First-principles data

Within rSCAN, the Pb3HgSeTe3(0 1 0) surface (space group Amm2) (film 6.1 angstroms in thickness) (remark: doubtful: it includes the strain energy of another functional's geometry) is found to have a surface energy σ of 0.38 J/m^2.
Within PBEsol, the (11-20) surface of InAu2Bi (space group P-6m2) (4.4 Å film) is found to have a surface energy σ of 0.67 J/m^2.
Within PET-OMat-S (machine-learned potential), the NiAuSn2(11-20) surface (space group P-3m1) (film 8.4 angstroms in thickness) is found to have a surface energy σ of 0.80 J/m^2.
Within PET-MAD-S 1.6 (machine-learned potential), the NbWSi4(1 0 0) surface (space group C2/m) (film 4.0 angstroms in thickness) is found to have a surface energy σ of 1.93 J/m^2.